First-principles data

cubic ordered Hf0.5Zr0.5Os(331) slab [No. 225] by DFT-r2SCAN → surface energy γ 2.89 J/m^2
monoclinic ordered Cu2Mg0.125Cd0.875SiS4(11-1) slab [No. 8] by DFT-r2SCAN → surface energy γ 0.60 J/m^2
orthorhombic Cr3B4(015) slab [No. 71] by DFT-r2SCAN → surface energy γ 2.61 J/m^2
cubic In32P31S(221) slab [No. 215] by r2SCAN+rVV10 → surface energy γ 1.01 J/m^2
stannite Ag2ZnSnS4(112) slab by DFT-r2SCAN → surface energy γ 0.49 J/m^2
Ti6ZnGa [P-6m2], (10-10) surface by DFT-r2SCAN → surface energy γ 1.91 J/m^2
monoclinic CaSnO3(10-1) slab [No. 12] by DFT-r2SCAN → surface energy γ 0.70 J/m^2
monoclinic ordered CdSnSb1.5P0.5(100) slab [No. 5] by DFT-r2SCAN → surface energy γ 0.47 J/m^2